At the one-shot HSE06 on r2SCAN+rVV10 orbitals and geometries level, a free-standing (100) film of 6 cation layers cut from cubic (Fm-3m) ZrO2 (with 2 H2O taken up on each face per 26 Å² cell) (remark: the same calculation in r2SCAN+rVV10 missed its lab check; the film left that phase as it relaxed, and what it became depends on the search; the bare film was held to its symmetry) shows a [E(slab + n H2O) − E(bare slab) − n E(H2O)]/n of -2.089 eV. At the PBEsol on r2SCAN+rVV10 geometries level, a substrate-free Hf0.5Zr0.5O2 film 6 cation layers thick, cut parallel to the (001) plane of the tetragonal P42/nmc crystal (indexed on a 3.6 × 3.6 × 5.2 Å cell, Hf and Zr in alternate planes, with 1 HCl taken up on each face per 26 Å² cell) (remark: not checked against measurements; the film left that phase as it relaxed, and what it became depends on the search; the bare film is only metastable) shows a [E(slab + n HCl) − E(bare slab) − n E(HCl)]/n of -1.894 eV.